DFT results

Within r²SCAN, cubic BeZn3Se4 in No. 215 is found to have a bulk modulus of 69 GPa.
Within PBEsol, rhombohedral Fe3Ga2 in No. 166 is found to have a volume of 12.0 Å³/atom.
Ir substituting for Si in β-cristobalite SiO2 in I-42d (12.5% Ir) was studied in HSE06, where its lattice constant a equals 4.992 Å, its lattice constant c equals 7.750 Å, its mean distance from the doped site to its 4 nearest neighbours equals 1.887 Å and its change in volume per atom equals 4.725 %.
Within HISS, a neutral Mo vacancy (next to 12 Al) in Mo2PtAl9 in R3 (48-atom cell) is found to have a density of states within about 0.4 eV of the Fermi level of 0.337 states/eV per atom.